Calculated properties

When TbBiTe3 (R3m) is calculated with r2SCAN+D4, the surface V_Te formation energy is 0.85 eV.
When Sb4SiTe7 (P-3m1) is calculated with r2SCAN+D4, the surface V_Te formation energy is 0.50 eV.